According to DFT (r2SCAN), Sr3LaO4 (space group I4/mmm) has an energy width ΔE of the transparent range above the lowest plasmon resonance of 3.13 eV, an energy width of the hyperbolic regime of 0.00 eV, a chroma C* of 17, a lightness L* of 26, an a* value of 5 and a colour coordinate b* of 16.

At the DFT (r2SCAN) level, Ba2TaO4 (space group P4/mmm) shows an energy width ΔE of the transparent range above the lowest plasmon resonance of 2.70 eV, an energy width of the hyperbolic regime of 0.29 eV, a chroma C* of 42, a lightness L* of 25, an a* value of 42 and a colour coordinate b* of -5.

At the DFT (r2SCAN) level, Nd3Th4N7 (space group R3) shows an energy width ΔE of the transparent range above the lowest plasmon resonance of 0.40 eV, an energy width of the hyperbolic regime of 0.00 eV, a chroma C* of 54, a lightness L* of 44, an a* value of 54 and a colour coordinate b* of 0.0.

At the DFT (r2SCAN) level, ZnSc8Hf6N15 (space group R3m) shows an energy width ΔE of the transparent range above the lowest plasmon resonance of 0.76 eV, a chroma C* of 60, a lightness L* of 43, an a* value of 60, a colour coordinate b* of -4 and a plasma energy (minimum over polarisation directions) of 0.88 eV.